| Compound | Space group | Functional | Remark | E_form [eV per atom] | experimental value |
|---|---|---|---|---|---|
| CaAuAs | P-6m2 | r2SCAN | - | -0.95 | - |
| Ca2SnTe3 | Immm | PET-OMAD-S (machine-learned potential) | - | -1.18 | - |
| K2AgAs | Cmcm | SevenNet-0 (machine-learned potential) | - | -0.43 | - |
| AlB2PAs2 | Imm2 | optB86b-vdW | doubtful: it includes the strain energy of another functional's geometry | -0.15 | - |
| Ta2Cu3IrAl2 | P4mm | vdW-DF-cx | doubtful: it includes the strain energy of another functional's geometry | -0.29 | - |
| rhombohedral V2O3 | - | r2SCAN+rVV10 | - | -2.69 | formation enthalpy = -1238 kJ/mol (Al2O3 type) |
| Rb2SeO2F4 | I4/mmm | PBEsol | - | -1.89 | - |
| B1 ZrC | - | HSE06 | doubtful: it includes the strain energy of another functional's geometry | -1.01 | formation enthalpy = -47.7 kcal/mol (298 K) |
| Ru2InSn | P4/mmm | LAK | - | -0.08 | - |
| Cd2Mg2STe3 | Pmm2 | LDA | - | -0.68 | - |
| CO2 | Cc | PBEsol | - | -0.95 | - |
| Li2YScSe2S2 | P2/m | BLYP | - | -1.82 | - |